When a surface Hf atom (bonded to 5 O, and to O of the adsorbate; 1.1 Å below the adsorbate-free surface's top heavy atom) beside intact adsorbed EtCOOH on bare m-HfO₂(-111) surface (coverage 0.76 per nm²) is calculated with r²SCAN+rVV10 (remark: at best metastable, as a reacted form is lower; a bond of the surface opens), the d_min(Hf–O) is 2.04 Å, the max. Hf-O bond distance is 2.23 Å and the substrate–adsorbate bond distance d(Hf–O) is 2.03 Å.
When an H atom (neighbours In at 1.72 Å (which has 5 O); nearest O at 2.34 and 2.51 Å) at interstitial H (charge -1; as H on metal; nearest metals In at 1.7 Å, Ga at 2.3 Å, Ga at 2.7 Å, Ga at 2.9 Å and Ga at 3.0 Å) in amorphous In-Ga oxide (In:Ga = 1:5) is calculated with r2SCAN (remark: such values missed their lab check, which had only other elements; a learned potential made the glass; usually not the lowest form at this charge; includes a lasting rearrangement of the glass), the C_Q(²H) is 0.069 MHz and the asymmetry ηQ of the quadrupole coupling tensor is 0.08.
When near-interface nitrogen vacancy in a-Al₂O₃/a-Si₃N₄ (1.8 Å into the amorphous Si3N4 from interface 2, at a site bonded to 3 Si) is calculated with HSE06 (remark: one site in one model), the total spin magnetic moment (q = +3) is 0.00 Bohr magnetons and the d(Si–Si), shortest across the vacancy in the +3 charge state is 3.61 Å.
We ran HSE06+D3(BJ) on an O dangling bond (backed by three Hf) with Cl in place of the O near the interface of amorphous HfO2 on monolayer MoS2 (1.5 Å into the amorphous HfO2 from interface 2) (remark: one site in one model) and found that its total spin magnetic moment (q = 0) is 0.00 Bohr magnetons, its nearest-neighbour distance of the Cl atom (Cl–Hf), q = 0 is 2.576 Å and its IAO charge of the Cl atom, charge state 0 is -0.32 e.